Simulation summary

r²SCAN run on B₃AsS₆ [No. 205] finished: formation enthalpy = -0.45 eV/atom